EAM (force field) run on Co2 Fe2 Ni1 Pt3 [Fmmm, no. 69] finished: bulk modulus B0 = 198 GPa
LC-ωPBE run on bismuth orthoniobate [C2/c, no. 15] finished: bulk modulus B0 = 157 GPa
PET-OMAD-S (machine-learned potential) run on Ca2 Se3 Sr1 [P-3m1, no. 164] finished: bulk modulus B0 = 48 GPa
PET-MAD-S 1.6 (machine-learned potential) run on Cd1 Pb1 Se2 [R-3m, no. 166] finished: bulk modulus B0 = 58 GPa
HSE06 hybrid DFT run on Hf3TaO [Pm-3m] finished: bulk modulus B0 = 172 GPa
PET-OMat-S (machine-learned potential) run on Ca1 Cu1 Ge2 Mn1 [I-4m2, no. 119] finished: bulk modulus B0 = 70 GPa
PET-OMAD-S (machine-learned potential) run on K2Pd3Te4 [Fmmm] finished: bulk modulus B0 = 21 GPa
DFT (PBEsol) run on Cu1 Pt1 Ti1 [P4/nmm, no. 129] finished: bulk modulus B0 = 184 GPa
DFT (PBEsol) run on Li4CuBr5 [R3m] finished: bulk modulus B0 = 25 GPa
PET-OMat-S (machine-learned potential) run on Hg3 S2 Se1 [C2/c, no. 15] finished: bulk modulus B0 = 9 GPa
DFT (PBEsol) run on Ga2 Ir2 La1 [I4/mmm, no. 139] finished: bulk modulus B0 = 135 GPa
DFT (PBEsol) run on In2Ga2AlSb5 [Imm2] finished: bulk modulus B0 = 48 GPa
PET-OMat-S (machine-learned potential) run on C2 Si2 V3 W1 [P3m1, no. 156] finished: bulk modulus B0 = 208 GPa
HSE06 hybrid DFT run on Mo1 Nb1 Ta1 W1 [P4mm, no. 99] finished: bulk modulus B0 = 250 GPa
HISS run on Cr1 Mo3 Ta1 Zr1 [R3m, no. 160] finished: bulk modulus B0 = 238 GPa
DFT (PBEsol) run on In1 O7 Si2 Y1 [C2, no. 5] finished: bulk modulus B0 = 146 GPa
DFT (PBEsol) run on Ag1 Al2 Ba1 Zn1 [Imm2, no. 44] finished: bulk modulus B0 = 56 GPa
PET-OMat-S (machine-learned potential) run on Ga1 N1 V2 Zr1 [Cmcm, no. 63] finished: bulk modulus B0 = 152 GPa
DFT (PBEsol) run on Br6 Ca1 Cs1 Sb1 [P312, no. 149] finished: bulk modulus B0 = 11 GPa
MACE-MPA-0 (machine-learned potential) run on Ge1 Te4 Ti1 [P21212, no. 18] finished: bulk modulus B0 = 39 GPa
PET-MAD-S 1.6 (machine-learned potential) run on Ba2 Sr1 Y1 [Pmmm, no. 47] finished: bulk modulus B0 = 14 GPa
DFT (PBEsol) run on YTeF [P63mc] finished: bulk modulus B0 = 62 GPa
DFT (PBEsol) run on Al6 Ca1 Zn1 [P4/mmm, no. 123] finished: bulk modulus B0 = 64 GPa
DFT (PBEsol) run on Au3 Mg1 Ti2 [P4/mmm, no. 123] finished: bulk modulus B0 = 115 GPa